First-principles data

At the r2SCAN level, SnGeSi2 [P-1] shows an E_form of 0.1 eV atom⁻¹.

According to r2SCAN+rVV10, YAu2InSe5 [P-1] has a ρ_calc of 6.64 g/cm³, an energy above the convex hull of competing phases of 34 meV/atom and an E_coh per atom of 3.93 eV atom⁻¹.

At the r2SCAN+rVV10 level, Bi₂GaSnTe₆ (bismuth gallium tin telluride) [P2₁/m] shows a ρ_calc of 6.83 g/cm³, an energy above the convex hull of competing phases of 26 meV/atom, an E_coh per atom of 2.93 eV atom⁻¹ and a density of states at the Fermi energy of 0.30 per eV per atom.

At the r2SCAN level, the (221) surface of B2 RuGa [Pm-3m] shows a surface energy of 2.1 J m⁻².

According to r2SCAN, Ni₃TlPbS₂ (nickel thallium lead sulfide) [R3̄m] has a shear modulus of 28 GPa and a Young's modulus of 74 GPa.

At the r2SCAN+U level, CrRuO₄ (chromium ruthenium oxide) [I4₁md] shows a magnetic moment per atom of 0.0 μB per atom.

At the r2SCAN level, a (1 1 0)-oriented B₂Co₅Si surface [I4/mcm] shows a surface energy of 2.5 J m⁻².

At the r2SCAN level, BaNi₂Al intermetallic [P2₁/m] shows a maximum on-site magnetic moment of 0.05 μB, a saturation magnetization of 0.00 T, an absolute value of the spin polarization at E_F of 0.00 % and an energy of the lowest non-ferromagnetic order relative to the ferromagnetic state of -8 meV per magnetic atom.

According to r2SCAN+rVV10, Cu₅GaO₃S [P2₁/c] has a ρ_calc of 6.29 g/cm³, an energy above the convex hull of competing phases of 85 meV/atom and an E_coh per atom of 4.31 eV atom⁻¹.

At the r2SCAN level, SrY₃HfN₅ (strontium yttrium hafnium nitride) [P2/m] shows a ρ_calc of 6.90 g/cm³, an energy above the convex hull of competing phases of 19 meV/atom and an E_coh per atom of 6.25 eV atom⁻¹.

According to PET-MAD, harmonic, on a structure that the potential relaxed and DFT didn't, SrY₂ZnO₅ (strontium yttrium zinc oxide) [Pnma] has a lowest Γ-point optical phonon frequency from a machine-learned potential (negative if imaginary) of -66 cm^-1, a ML-potential frequency of the top Gamma-point phonon excluding the LO shift of 636 cm^-1, a minimum phonon frequency over cell-doubling q-points with a machine-learned interatomic potential (negative values denote imaginary frequencies) of -61 cm^-1, a most negative phonon frequency (MLIP, 0 if no imaginary modes) of -66 cm^-1 and a maximum phonon frequency (machine-learning potential) of 648 cm^-1.

According to r2SCAN+U, InV₅O₁₂ (indium vanadium oxide) [C2/c] has a V/N of 12 A^3/atom.

At the r2SCAN level, Nb3Ga2 [P4/mbm] shows a bulk modulus of 179 GPa.

According to HSE06, MnCuP (manganese copper phosphide) [P6̄2m] has a calculated band gap of 0.0 eV.

According to HSE06, Mn₂ZnSn intermetallic [Cmcm] has a calculated band gap of 0.0 eV.

According to r2SCAN, ScGa₅As (scandium gallium arsenide) [I4̄m2] has a V/N of 19 A^3/atom.